Simulation summary

According to r²SCAN+rVV10, Zn-doped m-Hf0.5Zr0.5O2 (P21/c), 3.12 cat% Zn, with 1.56% compensating O vacancies (clamped to the polar phase's (001) plane at 0% biaxial strain, in its own lowest orientation, one quasi-random Zr16Hf15ZnO63 cell) has a Zn effective coordination number of 5.5, an average bond length lav of Zn of 2.120 Å, a Hf effective coordination number of 6.7, an average bond length lav of Hf of 2.123 Å, a Zr effective coordination number of 6.6 and an average bond length lav of Zr of 2.135 Å.
At the hybrid DFT (HSE06) level, the Zn interstitial in gallium nitride (GaN) (with the pure elements as reservoirs) (remark: a lower state may be missing; not checked against measurements) shows a defect formation energy E^f for a mid-gap Fermi level of 4.32 eV, a favoured charge state with the Fermi energy at the middle of the band gap of 2 e and an energy of formation for net charge +2 with the electron chemical potential at the VBM of 1.10 eV.
At the hybrid DFT (HSE06) level, the N–vacancy complex (N(C)–V(Si)) in 4H-SiC (4H polytype, charge 0, spin 3/2, on the hexagonal site of C and the quasi-cubic site of Si, about Cs symmetry, nucleus: Si with 4 C at 1.84 to 1.89 Å, 1.84 Å from the atom with the most spin, mean of 3 alike) (remark: a state with opposed spins is lower; not HSE06's ground state) shows a local spin population from Voronoi analysis of 0.009 electrons, a site-projected net spin of s character (PAW sphere) of -0.004 electrons, a p-orbital spin population in the atom's PAW sphere of -0.008 electrons and a d-orbital spin population in the atom's PAW sphere of 0.011 electrons.
According to r²SCAN+rVV10//rev-vdW-DF2, CH3CH(CH3)CH2CH(CH3)CH3 adsorbed on the Ru (10-15) facet (remark: the same calculation in rev-vdW-DF2 missed its lab check on binding energies) has a free energy of adsorption with harmonic vibrational contributions at 200 °C and 10 Pa of -0.22 eV, a free energy of adsorption with harmonic vibrational contributions at 300 °C and 10 Pa of 0.04 eV and a free energy of adsorption with harmonic vibrational contributions at 400 °C and 10 Pa of 0.31 eV.
According to DFT (r2SCAN), cobalt substituting for aluminum at the Σ5 (310)[001] symmetric tilt grain boundary in θ-CuAl2 (substituting on the most compressed Al site, one solute atom per 0.91 nm²) (remark: not checked against measurements) has a segregation energy from substitutional solution in the CuAl2 bulk (negative when the solute is bound) of -0.83 eV.
At the r²SCAN ΔSCF on r²SCAN+rVV10 geometries level, an N atom (in C4H13N2Si; bonded to 2 C and Si, and to Si of the surface) of reacted SiH(NMe2)3 (split into C4H13N2Si (on Si) and C2H6N (on Si)) on bare Si(100), with buckled dimers (p(2×2)) (coverage 0.85 per nm²) (remark: its lab check passed, but had no case like this; other products may be lower) shows an EB(N 1s) (adsorbate-free surface E_vac = 0, calibrated to one experimental line) of 405.25 eV.
At the DFT (r2SCAN) level, O solute at the bcc Mo Σ13 (510)[001] STGB (interstitial, 1.32 solute atoms per nm²) shows a shortest O–Mo interatomic distance of 1.99 Å, a q_Bader(O solute) of -1.22 e and an expansion normal to the boundary relative to the clean boundary of 0.08 Å.
According to scalar-relativistic r²SCAN, the selenium–tungsten neutral-atom pair in isolation (lowest electronic state found, classical scattering by the repulsive part of the potential, Se striking W at rest, by laboratory energy) (remark: not checked against measurements) has a nuclear stopping cross-section εn at an incident energy of 143 eV of 288 eV Å², a nuclear stopping cross-section εn at an incident energy of 429 eV of 553 eV Å², a nuclear stopping cross-section εn at an incident energy of 1430 eV of 1040 eV Å² and a nuclear stopping cross-section εn at an incident energy of 4289 eV of 1740 eV Å².